Calculated properties

HSE06 predicts that P on the F site in trigonal YOF has an off-center distance of the P dopant, charge state +4 of 2.10 Å.